First-principles data

compound; case; theory; remark; In 3d binding energy relative to the average for indium in the defect-free film [eV]
amorphous ternary oxide containing indium and gallium in a mole ratio of 1 to 2; "In atom (with a share of the trapped electrons; neighbours O at 2.08, 2.30, 2.33, 2.39 and 2.41 Å; nearest metal In at 2.92 Å; 2.48 Å from the defect) at interstitial H (charge -1; as a hydroxyl; nearest metals In at 2.5 Å, In at 2.5 Å, In at 2.5 Å, Ga at 2.9 Å and Ga at 3.1 Å)"; LAK ΔSCF on r²SCAN geometries; "not checked against measurements; a learned potential made the glass; metals trap two of the electrons, and in HSE06 such forms are almost never as stable as charge +1; includes a lasting rearrangement of the glass; without the cell's charged background, about 0.2 eV higher per unit of positive charge"; -0.56
amorphous ternary oxide containing indium and zinc in a mole ratio of 1 to 1; "In atom (with a share of the trapped electrons; neighbours O at 2.09, 2.38, 2.38, 2.39 and 2.48 Å; nearest metal Zn at 2.75 Å; 2.98 Å from the defect) at interstitial H (charge -1; as a hydroxyl; nearest metals Zn at 2.4 Å, Zn at 2.5 Å, Zn at 2.8 Å, Zn at 2.8 Å and Zn at 2.8 Å)"; LAK ΔSCF on r²SCAN geometries; "not checked against measurements; a learned potential made the glass; it may ionize in a larger cell; metals trap two of the electrons, and in HSE06 such forms are almost never as stable as charge +1; without the cell's charged background, about 0.2 eV higher per unit of positive charge"; -0.56